Relaxed structures from a DFT study of Mn substituting for W at the coincidence interface of tetragonal WSi2(110) with Si-terminated 3C-SiC(111)

They can include metastable forms and reference structures, such as a clean host or a free molecule. Learned potentials proposed many of the starting structures, and made any amorphous part.

A periodic cell (C36MnSi84W23), relaxed in r2SCAN with the first 30 atoms held:
144
Lattice="9.0288 0 0 4.4595 7.8506 0 -0.4558 -0.2653 24.1476" pbc="T T T"
Si -0.055 -0.036 20.827
Si 7.448 2.585 20.827
Si 1.467 2.605 20.884
Si 4.468 2.589 20.877
Si 2.936 5.221 20.877
Si 5.922 5.197 20.877
Si 2.953 -0.04 21.004
Si 5.972 -0.029 20.993
Si 8.93 5.203 21.004
C 8.975 1.719 21.373
C 4.418 4.322 21.438
C 2.96 1.753 21.627
C 5.986 1.76 21.574
C 7.391 4.273 21.568
C 10.493 4.323 21.627
C 5.844 6.931 21.568
C 8.92 6.942 21.581
C 11.993 6.951 21.574
Si 8.912 1.683 23.246
Si 4.374 4.296 23.319
Si 4.36 1.635 23.593
W 6.633 2.965 23.634
Si 11.082 5.598 23.593
W 4.332 6.918 23.634
Si 2.108 0.339 23.692
Si 6.671 0.378 23.738
W 2.113 2.98 23.669
Si 8.842 4.28 23.692
Si 6.616 5.601 23.697
W 8.863 6.909 23.809
Si 1.454 2.597 1.702
Si 5.958 2.609 1.732
Si 3.677 3.89 1.698
Si 3.689 6.507 1.732
W 3.71 1.279 1.81
W 8.225 1.282 1.819
Si 8.196 3.871 1.752
W 5.934 5.204 1.794
W 10.451 5.209 1.81
Si 8.184 6.514 1.818
Si 5.892 7.83 1.752
Si 10.439 7.827 1.816
Si 2.59 0.633 4.038
Si 7.114 0.636 4.043
Si 4.825 1.933 4.04
Si 4.816 4.554 4.033
Si 9.336 4.554 4.038
Si 7.046 5.852 4.038
Si 11.57 5.856 4.04
Si 9.344 1.934 4.05
W 2.566 3.244 4.052
W 7.078 3.244 4.052
W 4.794 7.168 4.052
W 9.309 7.169 4.077
Si 1.454 -0.028 6.316
Si 5.969 -0.03 6.339
W 3.707 1.283 6.317
W 8.224 1.282 6.316
Si 1.45 2.595 6.326
Si 5.962 2.591 6.317
Si 3.681 3.893 6.329
Si 8.2 3.893 6.316
W 5.936 5.205 6.305
W 10.453 5.205 6.317
Si 3.675 6.519 6.317
Si 8.191 6.518 6.337
W 7.076 3.249 8.548
W 4.798 7.164 8.548
Si 2.59 0.635 8.605
Si 4.828 1.927 8.616
Si 9.347 1.936 8.645
W 2.563 3.243 8.589
Si 4.826 4.56 8.605
Si 9.338 4.554 8.605
Si 7.044 5.85 8.612
Si 11.567 5.861 8.616
W 9.309 7.169 8.592
Si 7.107 0.632 8.651
Mn 5.94 5.208 10.616
Si 1.463 -0.062 10.798
W 3.717 1.276 10.832
W 8.219 1.28 10.807
Si 5.96 2.671 10.822
Si 3.7 3.904 10.828
Si 8.175 3.918 10.798
W 10.452 5.217 10.832
Si 3.744 6.478 10.822
Si 8.138 6.487 10.834
Si 5.981 -0.023 11.027
Si 1.447 2.593 11.106
Si 5.948 5.212 13.069
Si -0.078 0.023 13.258
Si 3.038 0.054 13.278
Si 4.405 2.509 13.258
Si 7.488 2.536 13.258
Si 2.835 5.206 13.258
Si 9.053 5.23 13.278
Si 5.982 -0.023 13.362
Si 1.451 2.595 13.451
C 4.428 4.328 13.786
C 7.473 4.341 13.809
C 5.943 6.969 13.809
C 5.959 1.726 13.952
C 8.97 1.717 14.032
C 11.951 6.944 13.952
C 8.945 6.957 13.984
C 2.946 1.726 14.076
C 10.463 4.325 14.076
Si 4.438 4.333 15.741
Si 5.958 1.719 15.837
Si 7.462 4.341 15.768
Si 11.944 6.947 15.837
Si 5.938 6.959 15.768
Si 2.961 1.72 15.916
Si 8.969 1.716 15.895
Si 10.464 4.341 15.916
Si 8.94 6.954 15.86
C 5.946 3.477 16.415
C 4.438 6.068 16.415
C 1.454 0.83 16.499
C 4.472 0.836 16.526
C 7.456 0.835 16.486
C 2.965 3.477 16.497
C 8.946 3.47 16.499
C 7.433 6.077 16.46
C 10.443 6.09 16.526
Si 5.946 3.467 18.321
Si 4.43 6.072 18.321
Si 1.456 0.837 18.377
Si 4.465 0.828 18.413
Si 7.457 0.836 18.363
Si 2.956 3.471 18.366
Si 8.953 3.468 18.377
Si 7.436 6.079 18.382
Si 10.432 6.089 18.413
C -0.056 -0.042 18.958
C 1.455 2.598 18.994
C 4.455 2.579 18.999
C 7.442 2.587 18.958
C 2.921 5.215 18.999
C 5.932 5.203 18.985
C 2.946 -0.03 19.069
C 5.977 -0.026 19.079
C 8.936 5.192 19.069

A periodic cell (C36MnSi84W23), relaxed in r2SCAN with the first 30 atoms held:
144
Lattice="9.0288 0 0 4.4595 7.8506 0 -0.4558 -0.2653 24.1476" pbc="T T T"
Si -0.055 -0.036 20.827
Si 7.448 2.585 20.827
Si 1.467 2.605 20.884
Si 4.468 2.589 20.877
Si 2.936 5.221 20.877
Si 5.922 5.197 20.877
Si 2.953 -0.04 21.004
Si 5.972 -0.029 20.993
Si 8.93 5.203 21.004
C 8.975 1.719 21.373
C 4.418 4.322 21.438
C 2.96 1.753 21.627
C 5.986 1.76 21.574
C 7.391 4.273 21.568
C 10.493 4.323 21.627
C 5.844 6.931 21.568
C 8.92 6.942 21.581
C 11.993 6.951 21.574
Si 8.912 1.683 23.246
Si 4.374 4.296 23.319
Si 4.36 1.635 23.593
W 6.633 2.965 23.634
Si 11.082 5.598 23.593
W 4.332 6.918 23.634
Si 2.108 0.339 23.692
Si 6.671 0.378 23.738
W 2.113 2.98 23.669
Si 8.842 4.28 23.692
Si 6.616 5.601 23.697
W 8.863 6.909 23.809
Si 1.453 2.596 1.699
Si 5.957 2.607 1.73
Si 3.675 3.889 1.697
Si 3.688 6.506 1.73
W 3.709 1.278 1.808
W 8.224 1.282 1.817
Si 8.195 3.87 1.751
W 5.933 5.203 1.792
W 10.45 5.208 1.807
Si 8.183 6.513 1.816
Si 5.891 7.829 1.75
Si 10.439 7.826 1.814
Si 2.588 0.631 4.035
Si 7.112 0.635 4.04
Si 4.822 1.93 4.037
Si 9.341 1.931 4.048
W 2.562 3.241 4.049
W 7.075 3.243 4.048
Si 4.813 4.551 4.028
Si 9.335 4.553 4.035
Si 7.045 5.85 4.033
Si 11.568 5.854 4.037
W 4.793 7.164 4.048
W 9.309 7.168 4.074
Si 1.452 -0.029 6.313
Si 5.973 -0.029 6.343
W 3.704 1.281 6.314
W 8.221 1.28 6.304
Si 1.441 2.588 6.331
Si 5.957 2.586 6.312
Si 3.668 3.884 6.315
Si 8.199 3.891 6.313
W 5.932 5.202 6.297
W 10.451 5.202 6.314
Si 3.67 6.516 6.312
Si 8.197 6.521 6.323
W 7.08 3.231 8.536
W 4.785 7.174 8.536
Si 2.588 0.63 8.61
Si 4.823 1.924 8.62
W 2.535 3.225 8.6
Si 4.789 4.537 8.551
Si 9.334 4.553 8.61
Si 7.073 5.866 8.559
Si 11.563 5.857 8.62
W 9.331 7.181 8.594
Si 7.119 0.638 8.666
Si 9.324 1.921 8.669
Mn 8.214 1.276 10.697
W 5.935 5.204 10.655
Si 1.422 -0.023 10.797
W 3.712 1.272 10.842
Si 6.005 2.604 10.832
Si 8.19 3.861 10.797
W 10.447 5.214 10.842
Si 3.708 6.549 10.832
Si 3.675 3.888 10.855
Si 8.164 6.501 10.866
Si 6.045 0.013 11.01
Si 1.373 2.549 11.072
Si 5.948 5.212 13.166
Si -0.055 0 13.268
Si 3.044 0.053 13.279
Si 4.391 2.522 13.25
Si 7.48 2.567 13.268
Si 2.839 5.188 13.25
Si 9.056 5.236 13.279
Si 5.985 -0.021 13.351
Si 1.453 2.596 13.432
C 4.42 4.323 13.833
C 5.958 1.734 13.93
C 7.488 4.346 13.856
C 11.957 6.94 13.93
C 5.956 6.979 13.856
C 8.962 1.711 13.985
C 8.955 6.963 13.987
C 2.942 1.728 14.074
C 10.462 4.32 14.074
Si 5.96 1.725 15.83
Si 4.433 4.331 15.76
Si 7.471 4.342 15.792
Si 11.95 6.946 15.83
Si 5.943 6.967 15.792
Si 2.96 1.724 15.914
Si 8.97 1.717 15.876
Si 10.467 4.337 15.913
Si 8.945 6.957 15.86
C 5.949 3.477 16.423
C 4.439 6.071 16.423
C 1.453 0.838 16.502
C 4.474 0.841 16.52
C 7.459 0.837 16.472
C 2.962 3.475 16.508
C 8.953 3.464 16.502
C 7.44 6.081 16.471
C 10.448 6.09 16.519
Si 5.947 3.467 18.325
Si 4.43 6.074 18.325
Si 1.455 0.842 18.379
Si 4.467 0.831 18.41
Si 7.459 0.837 18.357
Si 2.955 3.471 18.372
Si 8.957 3.464 18.379
Si 7.44 6.081 18.387
Si 10.435 6.089 18.41
C -0.056 -0.04 18.957
C 1.456 2.598 19
C 4.456 2.579 19.001
C 7.444 2.586 18.957
C 2.922 5.216 19.001
C 5.934 5.204 18.986
C 2.947 -0.027 19.068
C 5.979 -0.025 19.075
C 8.939 5.191 19.068

A periodic cell (C36MnSi84W23, net moment 0.2 μB), relaxed in r2SCAN with the first 30 atoms held:
144
Lattice="9.0288 0 0 4.4595 7.8506 0 -0.4558 -0.2653 24.1476" pbc="T T T"
Si -0.055 -0.036 20.827
Si 7.448 2.585 20.827
Si 1.467 2.605 20.884
Si 4.468 2.589 20.877
Si 2.936 5.221 20.877
Si 5.922 5.197 20.877
Si 2.953 -0.04 21.004
Si 5.972 -0.029 20.993
Si 8.93 5.203 21.004
C 8.975 1.719 21.373
C 4.418 4.322 21.438
C 2.96 1.753 21.627
C 5.986 1.76 21.574
C 7.391 4.273 21.568
C 10.493 4.323 21.627
C 5.844 6.931 21.568
C 8.92 6.942 21.581
C 11.993 6.951 21.574
Si 8.912 1.683 23.246
Si 4.374 4.296 23.319
Si 4.36 1.635 23.593
W 6.633 2.965 23.634
Si 11.082 5.598 23.593
W 4.332 6.918 23.634
Si 2.108 0.339 23.692
Si 6.671 0.378 23.738
W 2.113 2.98 23.669
Si 8.842 4.28 23.692
Si 6.616 5.601 23.697
W 8.863 6.909 23.809
Si 1.454 2.596 1.7
Si 5.959 2.607 1.731
Si 3.678 3.89 1.696
Si 3.689 6.506 1.731
W 3.71 1.278 1.808
W 8.226 1.282 1.816
Si 8.197 3.87 1.752
W 5.934 5.203 1.792
W 10.452 5.208 1.808
Si 8.184 6.512 1.816
Si 5.892 7.829 1.751
Si 10.441 7.826 1.815
Si 2.591 0.63 4.039
Si 7.116 0.635 4.039
Si 4.827 1.931 4.041
Si 9.344 1.931 4.047
W 2.566 3.241 4.045
Si 4.816 4.551 4.027
Si 9.338 4.553 4.038
Si 7.048 5.85 4.032
Si 11.571 5.854 4.04
W 7.08 3.243 4.051
W 4.795 7.165 4.052
W 9.312 7.169 4.071
Si 1.454 -0.033 6.32
Si 5.976 -0.031 6.334
W 3.709 1.28 6.314
W 8.226 1.28 6.309
Si 1.448 2.589 6.32
Si 5.966 2.589 6.319
Si 3.677 3.886 6.314
Si 8.206 3.893 6.323
W 5.938 5.203 6.294
W 10.455 5.202 6.311
Si 3.673 6.514 6.324
Si 8.199 6.519 6.321
W 7.096 3.241 8.55
Si 4.8 4.537 8.544
Si 2.591 0.63 8.617
Si 7.109 0.629 8.65
Si 4.832 1.924 8.625
Si 9.35 1.93 8.645
W 2.556 3.236 8.575
Si 9.358 4.563 8.638
Si 7.077 5.867 8.556
W 4.785 7.163 8.55
W 9.324 7.169 8.577
Si 11.554 5.845 8.652
W 5.941 5.203 10.654
Si 1.468 -0.043 10.837
W 3.719 1.269 10.842
W 8.223 1.273 10.813
Si 3.649 3.907 10.821
Si 8.23 3.913 10.812
Mn 10.454 5.211 10.756
Si 3.684 6.485 10.845
Si 8.201 6.475 10.837
Si 5.967 2.62 10.859
Si 5.987 -0.101 11.002
Si 1.449 2.651 11.077
Si 5.945 5.216 13.165
Si -0.065 0.038 13.253
Si 5.978 -0.023 13.344
Si 3.021 0.064 13.274
Si 4.404 2.509 13.254
Si 7.49 2.534 13.259
Si 2.867 5.201 13.266
Si 9.017 5.238 13.293
Si 1.449 2.601 13.427
C 4.423 4.316 13.832
C 5.958 1.721 13.947
C 7.475 4.331 13.853
C 11.954 6.945 13.928
C 5.94 6.984 13.854
C 8.976 1.727 14.036
C 10.458 4.345 14.028
C 8.937 6.965 13.972
C 2.94 1.735 14.073
Si 5.957 1.718 15.833
Si 4.432 4.33 15.763
Si 7.465 4.338 15.791
Si 11.946 6.946 15.83
Si 5.936 6.969 15.787
Si 2.955 1.723 15.912
Si 8.973 1.72 15.895
Si 10.462 4.346 15.896
Si 8.936 6.956 15.857
C 5.945 3.473 16.424
C 4.435 6.07 16.423
C 1.454 0.837 16.511
C 4.468 0.838 16.52
C 7.457 0.835 16.479
C 2.954 3.479 16.498
C 8.954 3.473 16.502
C 7.433 6.079 16.468
C 10.441 6.093 16.514
Si 5.946 3.466 18.325
Si 4.428 6.074 18.325
Si 1.455 0.84 18.383
Si 4.463 0.828 18.41
Si 7.457 0.835 18.359
Si 2.951 3.472 18.367
Si 8.957 3.469 18.38
Si 7.437 6.08 18.386
Si 10.431 6.089 18.409
C -0.057 -0.041 18.959
C 1.455 2.599 19
C 4.452 2.579 18.997
C 7.445 2.587 18.956
C 2.919 5.216 18.999
C 5.931 5.203 18.986
C 2.946 -0.029 19.071
C 5.976 -0.025 19.075
C 8.937 5.193 19.069

A periodic cell (C36MnSi84W23), relaxed in r2SCAN with the first 30 atoms held:
144
Lattice="9.0288 0 0 4.4595 7.8506 0 -0.4558 -0.2653 24.1476" pbc="T T T"
Si -0.055 -0.036 20.827
Si 7.448 2.585 20.827
Si 1.467 2.605 20.884
Si 4.468 2.589 20.877
Si 2.936 5.221 20.877
Si 5.922 5.197 20.877
Si 2.953 -0.04 21.004
Si 5.972 -0.029 20.993
Si 8.93 5.203 21.004
C 8.975 1.719 21.373
C 4.418 4.322 21.438
C 2.96 1.753 21.627
C 5.986 1.76 21.574
C 7.391 4.273 21.568
C 10.493 4.323 21.627
C 5.844 6.931 21.568
C 8.92 6.942 21.581
C 11.993 6.951 21.574
Si 8.912 1.683 23.246
Si 4.374 4.296 23.319
Si 4.36 1.635 23.593
W 6.633 2.965 23.634
Si 11.082 5.598 23.593
W 4.332 6.918 23.634
Si 2.108 0.339 23.692
Si 6.671 0.378 23.738
W 2.113 2.98 23.669
Si 8.842 4.28 23.692
Si 6.616 5.601 23.697
W 8.863 6.909 23.809
Si 1.455 2.593 1.697
Si 5.959 2.605 1.73
Si 3.678 3.887 1.695
Si 3.691 6.505 1.732
W 3.71 1.275 1.808
W 8.227 1.279 1.813
Si 8.199 3.867 1.75
W 5.935 5.201 1.788
W 10.454 5.206 1.807
Si 8.185 6.51 1.814
Si 5.893 7.826 1.753
Si 10.442 7.824 1.813
Si 2.588 0.624 4.041
Si 7.118 0.63 4.036
Si 4.826 1.925 4.033
Si 9.346 1.926 4.043
W 2.567 3.237 4.042
W 7.081 3.238 4.047
Si 4.817 4.548 4.022
Si 9.341 4.549 4.031
Si 7.049 5.846 4.028
Si 11.578 5.853 4.044
W 4.798 7.16 4.052
W 9.314 7.163 4.068
Si 5.979 -0.037 6.325
W 3.703 1.27 6.309
W 8.233 1.264 6.308
Si 1.45 2.582 6.311
Si 5.964 2.581 6.309
Si 3.678 3.882 6.302
Si 8.206 3.885 6.31
W 5.934 5.205 6.291
W 10.465 5.201 6.309
Si 8.199 6.513 6.31
Si 1.441 -0.046 6.359
Si 3.695 6.52 6.36
W 7.086 3.229 8.518
Si 4.796 4.559 8.527
Si 7.057 5.875 8.535
Mn 4.799 7.162 8.496
Si 2.58 0.619 8.597
Si 7.142 0.603 8.628
Si 4.837 1.919 8.607
Si 9.352 1.89 8.625
W 2.557 3.227 8.553
Si 9.338 4.54 8.599
Si 11.584 5.861 8.607
W 9.327 7.166 8.555
W 5.928 5.219 10.614
Si 1.446 -0.052 10.761
W 8.236 1.247 10.779
W 3.709 1.268 10.811
Si 5.969 2.618 10.825
Si 3.677 3.882 10.821
Si 8.198 3.894 10.8
W 10.459 5.211 10.813
Si 3.72 6.506 10.791
Si 8.172 6.498 10.833
Si 5.982 -0.033 11.026
Si 1.449 2.579 11.104
Si 5.943 5.217 13.15
Si -0.081 0.04 13.259
Si 3.027 0.057 13.273
Si 4.401 2.519 13.255
Si 7.49 2.546 13.265
Si 2.839 5.208 13.254
Si 9.045 5.231 13.28
Si 5.978 -0.019 13.362
Si 1.449 2.602 13.455
C 4.416 4.326 13.819
C 7.477 4.341 13.845
C 5.935 6.987 13.836
C 5.957 1.731 13.945
C 11.95 6.949 13.946
C 8.968 1.727 14.039
C 8.939 6.961 13.979
C 2.945 1.73 14.072
C 10.461 4.334 14.073
Si 5.957 1.724 15.835
Si 4.43 4.333 15.755
Si 7.464 4.342 15.785
Si 5.934 6.97 15.78
Si 11.943 6.95 15.834
Si 2.958 1.723 15.915
Si 8.968 1.722 15.9
Si 10.462 4.345 15.916
Si 8.936 6.957 15.857
C 5.944 3.478 16.423
C 4.434 6.072 16.422
C 1.453 0.838 16.508
C 4.47 0.84 16.523
C 7.454 0.839 16.485
C 2.959 3.477 16.505
C 8.949 3.474 16.51
C 7.43 6.082 16.466
C 10.44 6.095 16.524
Si 5.945 3.469 18.324
Si 4.428 6.075 18.323
Si 1.455 0.841 18.382
Si 4.464 0.83 18.412
Si 7.456 0.838 18.362
Si 2.953 3.472 18.37
Si 8.954 3.47 18.383
Si 7.435 6.082 18.384
Si 10.43 6.091 18.412
C -0.057 -0.04 18.96
C 1.454 2.6 19.001
C 4.453 2.58 19.001
C 7.442 2.588 18.96
C 2.919 5.217 19.001
C 5.931 5.205 18.987
C 2.946 -0.027 19.072
C 5.976 -0.024 19.08
C 8.935 5.194 19.072

A periodic cell (C36MnSi84W23), relaxed in r2SCAN with the first 30 atoms held:
144
Lattice="9.0288 0 0 4.4595 7.8506 0 -0.4558 -0.2653 24.1476" pbc="T T T"
Si -0.055 -0.036 20.827
Si 7.448 2.585 20.827
Si 1.467 2.605 20.884
Si 4.468 2.589 20.877
Si 2.936 5.221 20.877
Si 5.922 5.197 20.877
Si 2.953 -0.04 21.004
Si 5.972 -0.029 20.993
Si 8.93 5.203 21.004
C 8.975 1.719 21.373
C 4.418 4.322 21.438
C 2.96 1.753 21.627
C 5.986 1.76 21.574
C 7.391 4.273 21.568
C 10.493 4.323 21.627
C 5.844 6.931 21.568
C 8.92 6.942 21.581
C 11.993 6.951 21.574
Si 8.912 1.683 23.246
Si 4.374 4.296 23.319
Si 4.36 1.635 23.593
W 6.633 2.965 23.634
Si 11.082 5.598 23.593
W 4.332 6.918 23.634
Si 2.108 0.339 23.692
Si 6.671 0.378 23.738
W 2.113 2.98 23.669
Si 8.842 4.28 23.692
Si 6.616 5.601 23.697
W 8.863 6.909 23.809
Si 1.435 -0.019 1.747
Si 1.456 2.598 1.699
Si 5.961 2.61 1.727
Si 3.68 3.892 1.694
Si 8.199 3.873 1.747
Si 3.691 6.51 1.726
W 3.713 1.281 1.801
W 8.229 1.285 1.811
W 5.936 5.205 1.787
W 10.454 5.21 1.801
Si 8.185 6.515 1.813
Si 10.444 7.829 1.812
Si 2.593 0.636 4.028
Si 7.122 0.641 4.032
Si 4.831 1.936 4.029
Si 9.352 1.939 4.046
W 2.569 3.246 4.037
W 7.083 3.247 4.041
Si 4.817 4.554 4.025
Si 9.34 4.557 4.028
Si 7.05 5.854 4.023
Si 11.576 5.859 4.029
W 4.8 7.171 4.041
W 9.316 7.173 4.062
Si 1.461 -0.022 6.302
Si 5.981 -0.023 6.325
W 3.711 1.292 6.297
W 8.238 1.291 6.304
Si 1.466 2.604 6.347
Si 5.967 2.595 6.301
Si 3.668 3.885 6.331
Si 8.209 3.897 6.302
W 5.936 5.206 6.283
W 10.463 5.204 6.297
Si 3.681 6.522 6.301
Si 8.203 6.526 6.311
W 7.091 3.24 8.52
Mn 2.59 3.258 8.461
Si 4.783 4.535 8.517
Si 7.086 5.875 8.543
W 4.798 7.181 8.52
W 9.327 7.18 8.549
Si 7.112 0.635 8.635
Si 2.593 0.68 8.583
Si 4.803 1.95 8.597
Si 9.387 1.959 8.634
Si 9.379 4.535 8.583
Si 11.575 5.829 8.596
W 5.929 5.202 10.619
Si 3.632 3.865 10.729
Si 1.466 -0.024 10.799
W 3.702 1.298 10.799
W 8.237 1.29 10.794
Si 5.958 2.633 10.84
Si 8.21 3.902 10.799
W 10.463 5.194 10.799
Si 3.71 6.496 10.839
Si 8.169 6.506 10.823
Si 5.975 -0.027 11.007
Si 1.448 2.594 11.172
Si 5.937 5.206 13.148
Si -0.081 0.026 13.27
Si 3.023 0.047 13.289
Si 4.391 2.51 13.258
Si 7.489 2.532 13.27
Si 2.829 5.194 13.258
Si 9.04 5.22 13.289
Si 5.974 -0.027 13.355
Si 1.433 2.585 13.48
C 4.407 4.316 13.817
C 7.472 4.329 13.846
C 5.933 6.974 13.846
C 5.949 1.722 13.945
C 11.942 6.938 13.945
C 8.938 6.953 13.979
C 2.941 1.718 14.084
C 8.956 1.708 14.063
C 10.453 4.324 14.084
Si 5.951 1.715 15.836
Si 4.424 4.325 15.754
Si 7.461 4.334 15.786
Si 11.937 6.942 15.836
Si 5.931 6.962 15.786
Si 2.954 1.714 15.923
Si 8.959 1.71 15.913
Si 10.456 4.337 15.923
Si 8.934 6.95 15.861
C 5.939 3.471 16.423
C 4.429 6.064 16.423
C 1.449 0.829 16.516
C 4.466 0.832 16.529
C 7.445 0.829 16.493
C 2.955 3.47 16.508
C 8.943 3.465 16.516
C 7.428 6.074 16.469
C 10.436 6.088 16.529
Si 5.942 3.464 18.324
Si 4.425 6.071 18.324
Si 1.452 0.836 18.386
Si 4.462 0.825 18.415
Si 7.451 0.832 18.366
Si 2.951 3.468 18.372
Si 8.951 3.465 18.386
Si 7.434 6.077 18.386
Si 10.428 6.087 18.415
C -0.06 -0.044 18.962
C 1.453 2.596 19.003
C 4.452 2.576 19.002
C 7.439 2.584 18.962
C 2.917 5.213 19.002
C 5.928 5.201 18.988
C 2.943 -0.032 19.074
C 5.973 -0.028 19.084
C 8.933 5.19 19.074

A periodic cell (C36MnSi84W23), relaxed in r2SCAN with the first 30 atoms held:
144
Lattice="9.0288 0 0 4.4595 7.8506 0 -0.4558 -0.2653 24.1476" pbc="T T T"
Si -0.055 -0.036 20.827
Si 7.448 2.585 20.827
Si 1.467 2.605 20.884
Si 4.468 2.589 20.877
Si 2.936 5.221 20.877
Si 5.922 5.197 20.877
Si 2.953 -0.04 21.004
Si 5.972 -0.029 20.993
Si 8.93 5.203 21.004
C 8.975 1.719 21.373
C 4.418 4.322 21.438
C 2.96 1.753 21.627
C 5.986 1.76 21.574
C 7.391 4.273 21.568
C 10.493 4.323 21.627
C 5.844 6.931 21.568
C 8.92 6.942 21.581
C 11.993 6.951 21.574
Si 8.912 1.683 23.246
Si 4.374 4.296 23.319
Si 4.36 1.635 23.593
W 6.633 2.965 23.634
Si 11.082 5.598 23.593
W 4.332 6.918 23.634
Si 2.108 0.339 23.692
Si 6.671 0.378 23.738
W 2.113 2.98 23.669
Si 8.842 4.28 23.692
Si 6.616 5.601 23.697
W 8.863 6.909 23.809
Si 5.957 2.608 1.727
Si 10.481 2.596 1.699
Si 3.677 3.891 1.695
Si 8.196 3.87 1.748
Si 3.688 6.507 1.727
Si 5.891 7.83 1.748
W 3.709 1.279 1.802
W 8.223 1.282 1.813
W 5.934 5.204 1.788
W 10.451 5.209 1.802
Si 8.183 6.514 1.816
Si 10.439 7.826 1.815
Si 2.588 0.632 4.03
Si 7.11 0.634 4.041
Si 4.826 1.932 4.032
Si 9.34 1.932 4.042
W 2.563 3.243 4.038
W 7.077 3.244 4.043
Si 4.815 4.553 4.02
Si 9.334 4.554 4.03
Si 7.049 5.854 4.033
Si 11.57 5.857 4.032
W 4.793 7.167 4.043
W 9.31 7.17 4.067
Si 1.455 -0.029 6.304
W 3.709 1.277 6.301
W 8.215 1.277 6.306
Si 1.444 2.592 6.314
Si 5.96 2.587 6.304
Si 3.674 3.889 6.305
Si 8.2 3.895 6.305
W 5.941 5.209 6.287
W 10.449 5.21 6.301
Si 3.671 6.52 6.304
Si 8.21 6.53 6.346
Si 5.959 -0.036 6.365
W 7.081 3.236 8.523
Si 4.792 4.54 8.536
Si 7.096 5.881 8.533
W 4.789 7.175 8.523
Mn 9.303 7.166 8.475
Si 2.619 0.614 8.594
Si 7.076 0.615 8.641
Si 4.832 1.885 8.595
Si 9.346 1.936 8.632
W 2.553 3.237 8.553
Si 9.334 4.59 8.594
Si 11.532 5.886 8.595
W 5.952 5.215 10.624
Si 1.473 -0.042 10.82
W 3.732 1.259 10.801
W 8.208 1.273 10.794
Si 5.966 2.624 10.833
Si 3.676 3.89 10.811
Si 8.197 3.917 10.82
W 10.444 5.24 10.801
Si 3.706 6.507 10.833
Si 8.204 6.527 10.768
Si 5.978 -0.025 11.06
Si 1.455 2.598 11.086
Si 5.952 5.215 13.152
Si -0.071 0.023 13.267
Si 3.032 0.05 13.282
Si 4.408 2.519 13.262
Si 7.492 2.542 13.267
Si 2.845 5.204 13.262
Si 9.048 5.227 13.282
Si 5.99 -0.018 13.377
Si 1.452 2.596 13.442
C 4.422 4.324 13.824
C 7.482 4.336 13.851
C 5.944 6.98 13.851
C 5.96 1.732 13.958
C 8.974 1.719 14.034
C 11.957 6.942 13.958
C 8.945 6.957 13.979
C 2.948 1.726 14.069
C 10.464 4.326 14.069
Si 5.959 1.723 15.842
Si 4.434 4.331 15.759
Si 7.468 4.338 15.788
Si 11.948 6.945 15.842
Si 5.939 6.966 15.788
Si 2.961 1.72 15.913
Si 8.972 1.718 15.898
Si 10.465 4.34 15.913
Si 8.939 6.953 15.859
C 5.947 3.477 16.429
C 4.438 6.069 16.429
C 1.456 0.835 16.51
C 4.472 0.836 16.524
C 7.458 0.836 16.487
C 2.961 3.474 16.504
C 8.952 3.469 16.51
C 7.435 6.078 16.471
C 10.443 6.09 16.525
Si 5.947 3.468 18.327
Si 4.43 6.073 18.327
Si 1.457 0.84 18.383
Si 4.465 0.828 18.412
Si 7.458 0.836 18.363
Si 2.955 3.47 18.37
Si 8.956 3.467 18.383
Si 7.438 6.08 18.387
Si 10.432 6.088 18.412
C -0.056 -0.041 18.961
C 1.456 2.598 19.002
C 4.455 2.579 19.002
C 7.444 2.587 18.961
C 2.92 5.215 19.002
C 5.933 5.204 18.99
C 2.947 -0.029 19.073
C 5.978 -0.025 19.08
C 8.937 5.192 19.073
